Calculated properties

Na₃Ca₂BiO₆ (#70) by HSE06 hybrid DFT → calculated band gap 3.35 eV
Co₆Al₁₉ (#12) by r2SCAN meta-GGA → root-mean-square Fermi velocity 3.59 10⁵ m/s, plasma frequency along a 1.98 eV, plasma frequency along b 3.28 eV, plasma frequency along c 2.18 eV